With r2SCAN, we obtain for Sr2HfIrO6 (C2/m, no. 12) a density of states N(E) averaged over approximately E$_{F}$ ± 0.2 eV of 0.349 states/eV per atom, a spin polarization P close to the Fermi level of -91.03 %, a G$_{VRH}$ of 51.87 GPa, a Young's modulus (Voigt–Reuss–Hill average) of 142.2 GPa, a maximum site-projected spin moment of 0.520 Bohr magnetons and a Voigt-Reuss-Hill Poisson ratio ν$_{VRH}$ of 0.371.
Calculations on VSeS (Pm) with rev-vdW-DF2 yield a density of states N(E) averaged over approximately E$_{F}$ ± 0.4 eV of 0.617 states/eV per atom, a spin polarization P close to the Fermi level of -8.47 % and a maximum site-projected spin moment of 0.631 Bohr magnetons.
With GAM, we obtain for Hf4AlC2Se (P-6m2) a calculated band gap of 0.00 eV.
Calculations on Al$_{2}$Co$_{3}$Se$_{6}$ (R3) (120° spin structure) with PBEsol yield a net spin moment of 0.00 Bohr magnetons per atom.
Calculations on ordered Zr$_{0.75}$Ti$_{0.25}$O$_{2}$ (I-42m) (+1.6% isotropic strain within the (001) plane) with PBEsol yield an average of the two in-plane principal stresses (tension taken as positive) of 7.681 GPa.
With HSE06+D3(BJ), we obtain for LaH$_{2}$Br (R-3m) an electron band mass of 1.84 m0.
Calculations on Gd$_{2}$B$_{3}$C$_{2}$ (Cmmm) with r2SCAN+SOC yield a net spin moment of 2.04 Bohr magnetons per atom.
Calculations on SnLa$_{2}$MgO$_{6}$ (R-3) with WC yield a mean atomic volume of 13.0 A^3/atom.
With r2SCAN+D3(BJ), we obtain for HfPtSe2Te2 (P3m1) (on the lattice of TiPtSe2Te2) a mean nearest-neighbor separation of 2.642 Å and a mean distance between the hafnium site and the 6 closest atoms of 2.751 Å.
With r2SCAN, we obtain for Al$_{2}$PdCaGe (I4mm) a theoretical density of 4.782 g cm⁻³, a mean nearest-neighbor separation of 2.632 Å, an a of 4.071 Å and a mean distance between the aluminum site and the 8 closest atoms of 2.727 Å.
Calculations on GaAgTe$_{2}$ (P-4m2) with PBEsol yield a G$_{VRH}$ of 16.41 GPa, a Young's modulus (Voigt–Reuss–Hill average) of 44.37 GPa, an elastic modulus C$_{11}$ of 71.82 GPa, an elastic modulus C$_{12}$ of 32.89 GPa, an elastic modulus C$_{13}$ of 43.57 GPa and an elastic modulus C$_{33}$ of 66.73 GPa.
Calculations on ordered Cd$_{0.75}$Hg$_{0.25}$Se (R3m) with HSE06 yield an elastic modulus C$_{13}$ of 34.35 GPa, an elastic modulus C$_{33}$ of 81.91 GPa, an elastic modulus C$_{44}$ of 14.33 GPa, a Voigt-Reuss-Hill Poisson ratio ν$_{VRH}$ of 0.352, a longitudinal wave speed c$_{L}$ in a polycrystal of 3.452 km s⁻¹ and a v$_{t}$ (polycrystal) of 1.649 km s⁻¹.